Simulation summary

Task: estimate the r2SCAN result for Sc4Sb3 (C2/m).
Answer: density of states at the Fermi level 0.60 per eV per atom

Task: estimate the r2SCAN result for tetragonal Cu-Au-Zn compound CuAu₅Zn₄ (P4/mmm, tetragonal).
Answer: stiffness coefficient c11 142 GPa, stiffness coefficient c12 139 GPa, stiffness coefficient c13 138 GPa, stiffness coefficient c33 151 GPa, stiffness coefficient c44 53.6 GPa and stiffness coefficient c66 58.9 GPa

Task: estimate the r²SCAN+U result for Cs2Ni(SO4)2·6H2O (P21/c).
Answer: calculated V(∂Eg^dir/∂V) -5.07 eV, volume dependence of the magnetic moment, ∂ln m/∂ln V -0.03 and K 28.0 GPa

Task: estimate the r2SCAN result for Ba3Ag8In3 (C2/m) (remark: metallic, and in good metals electrons carry most of the heat).
Answer: ratio of bulk to shear moduli (K/G) 2.95, longitudinal elastic wave velocity (vl) 3.03 km s⁻¹, transverse sound velocity 1.46 km s⁻¹, mean sound speed 1.64 km s⁻¹, Debye temp. 165 K and amorphous limit of the lattice thermal conductivity 0.38 W m⁻¹ K⁻¹

Task: estimate the HSE06 result for monoclinic ordered MnBr₁.₅Cl₀.₅ (C2/m, monoclinic).
Answer: calculated minimum direct energy gap 4.13 eV

Q: What does r2SCAN give for monoclinic nickel indium selenide (NiInSe₂) (Cc, monoclinic)?
A: The saturation magnetic polarisation Js is 0.12 T and the spin polarisation at the Fermi level is -98 %.

Task: estimate the r2SCAN result for tetragonal Ca-Mg-Zn compound CaMg₉Zn₂ (I4₁/amd, tetragonal).
Answer: n(Zn 3d) per atom summed over filled states 10 and occupied Zn 3d band centre relative to EF -7.49 eV

Task: estimate the r2SCAN result for hexagonal Ca-Au-Al-Sn compound Ca₃AuAl₃Sn₂ (P6̄2m, hexagonal).
Answer: optical absorption per unit volume of a small spherical particle in water between 400 and 700 nm 14 μm²/μm³ and optical absorption per unit volume of a small spherical particle in water between 700 and 1350 nm 3.1 μm²/μm³

Task: estimate the r2SCAN result for BaCa2Zn2Sn2 (R-3m).
Answer: Drude plasma energy ħΩ_p 1.34 eV, root-mean-square Fermi velocity 4.38 ×10⁵ m/s, electrical resistivity times electron MFP 124 ×10⁻¹⁶ Ω m², minimum plasma frequency 1.28 eV, largest principal value of ωp 1.36 eV and ρ × λ (best axis) 123 ×10⁻¹⁶ Ω m²

Q: What does HSE06 give for triclinic C₂H₈NNaO₆P₂ (P1̄, triclinic)?
A: The calculated minimum direct energy gap is 7.26 eV and the calculated fundamental gap including spin–orbit effects is 7.23 eV.

Task: estimate the r2SCAN result for cubic Sc-Ni-Zn compound Sc₃Ni₆Zn₂ (Im3̄m, cubic).
Answer: NN Ni–Zn separation 2.41 Å and NN Sc–Ni separation 2.58 Å

Task: estimate the r2SCAN result for hexagonal plutonium nickel arsenide (PuNiAs) (P6₃/mmc, hexagonal).
Answer: average Bader volume per Pu atom 20.5 Å³, average Bader volume per Ni atom 14.8 Å³ and average Bader volume per As atom 21.2 Å³